Simulation summary

| Crystal | Space group | Case | Theory | Result |
|---|---|---|---|---|
| Ni3Si | Pm-3m | randomly located silicon vacancy defects (V_Si), 5.8 per 100 lattice sites, i.e. 23% of the Si sublattice, ferromagnetic initialization | GGA-PBEsol | typical Si–Si nearest-neighbor distance 3.42 Å; typical nearest-neighbor distance from Si to Ni 2.40 Å; typical Ni–Ni nearest-neighbor distance 2.42 Å |
| Cr3Si | Pm-3n | disorder due to antisite defects, long-range order parameter S = 0.75 (S = 1 fully ordered, S = 0 fully random), ferromagnetic starting moments | GGA-PBEsol | typical Si–Si nearest-neighbor distance 2.54 Å; typical nearest-neighbor distance from Si to Cr 2.48 Å; typical Cr–Cr nearest-neighbor distance 2.22 Å |